Ti5Bi4 [I4/m] was studied in r2SCAN meta-GGA, where its net spin moment equals 0.61 Bohr magnetons per atom.
Within r2SCAN meta-GGA, Co5Ta4 [I4/mmm, no. 139] is found to have a net spin moment of 0.47 Bohr magnetons per atom.
Within r2SCAN meta-GGA, Y4CuO7 [C2/m] is found to have a net spin moment of 0.00 Bohr magnetons per atom.
Mn2YGeN [Cmcm, no. 63] was studied in r2SCAN meta-GGA, where its net spin moment equals 0.00 Bohr magnetons per atom.
Within r2SCAN meta-GGA, TiMn2Si [P4/mmm, no. 123] is found to have a net spin moment of 0.79 Bohr magnetons per atom.
Within r²SCAN+rVV10, NbRb2I4Cl2 [C2/m, no. 12] is found to have a net spin moment of 0.00 Bohr magnetons per atom.
In4Co12C3 [P4/mmm, no. 123] was studied in r2SCAN meta-GGA, where its net spin moment equals 0.13 Bohr magnetons per atom.
MnIr2Ga4 [R-3m] was studied in r2SCAN meta-GGA, where its net spin moment equals 0.49 Bohr magnetons per atom.
TiU4O4Se4 [C2/m, no. 12] was studied in r2SCAN meta-GGA, where its net spin moment equals 0.92 Bohr magnetons per atom.
Fe2MnY2 [Pmmn, no. 59] was studied in r2SCAN meta-GGA, where its net spin moment equals 0.00 Bohr magnetons per atom.
Mn2CoS4 [Fd-3m, no. 227] was studied in r2SCAN meta-GGA, where its net spin moment equals 0.71 Bohr magnetons per atom.
La5Sb3 [P6_3/mcm, no. 193] was studied in r²SCAN+rVV10, where its net spin moment equals 0.21 Bohr magnetons per atom.
Fr4Ag3F10 [I4/mmm] was studied in r2SCAN meta-GGA, where its net spin moment equals 0.09 Bohr magnetons per atom.
NASICON-type Na4Fe2P3O12 was studied in r²SCAN+U, where its net spin moment equals 0.00 Bohr magnetons per atom.
Sn6V6Hf [P6/mmm, no. 191] was studied in r2SCAN meta-GGA, where its net spin moment equals 0.06 Bohr magnetons per atom.
Within r²SCAN+rVV10, CeUH2Br4 [P-6m2] is found to have a net spin moment of 0.00 Bohr magnetons per atom.
Within r²SCAN+rVV10, PaY3Na3Se8 [R-3m, no. 166] is found to have a net spin moment of 0.00 Bohr magnetons per atom.
CeS2Cl5 [P1, no. 1] was studied in r²SCAN+rVV10, where its net spin moment equals 0.12 Bohr magnetons per atom.
Within r2SCAN meta-GGA, VNi6 [R-3m] is found to have a net spin moment of 0.00 Bohr magnetons per atom.
Within r2SCAN meta-GGA, Ti2ZrMgN [P4/mmm, no. 123] is found to have a net spin moment of 0.00 Bohr magnetons per atom.
Within r2SCAN meta-GGA, Bi2CeLi3 [P-3m1, no. 164] is found to have a net spin moment of 0.00 Bohr magnetons per atom.
Within r²SCAN+U+rVV10, CrHCl4 [C2/c, no. 15] is found to have a net spin moment of 0.00 Bohr magnetons per atom.
Sr2MnAs2 [Ibam] was studied in r²SCAN+rVV10, where its net spin moment equals 0.00 Bohr magnetons per atom.
Within r²SCAN+U+rVV10, hexagonal RbMnCl3 [P63/mmc] is found to have a net spin moment of 0.00 Bohr magnetons per atom.
Within r2SCAN meta-GGA, Pd8Ni2Fe [C2/m, no. 12] is found to have a net spin moment of 0.72 Bohr magnetons per atom.
Al3Cr4Mo2C3 [C2/c, no. 15] was studied in r2SCAN meta-GGA, where its net spin moment equals 0.00 Bohr magnetons per atom.
Co2TaHf2 [Immm, no. 71] was studied in r2SCAN meta-GGA, where its net spin moment equals 0.00 Bohr magnetons per atom.
CuRhSr [C2/m, no. 12] was studied in r2SCAN meta-GGA, where its net spin moment equals 0.03 Bohr magnetons per atom.
Ni5Co2V [Fmm2, no. 42] was studied in r2SCAN meta-GGA, where its net spin moment equals 0.61 Bohr magnetons per atom.
Within r²SCAN+U+rVV10, Cs2WBr2F4 [I4/mmm] is found to have a net spin moment of 0.00 Bohr magnetons per atom.
Within r2SCAN meta-GGA, Mn7Y2B3 [P6/mmm, no. 191] is found to have a net spin moment of 0.88 Bohr magnetons per atom.
Within r²SCAN+U, SrMnF4 [I41/a] is found to have a net spin moment of 0.00 Bohr magnetons per atom.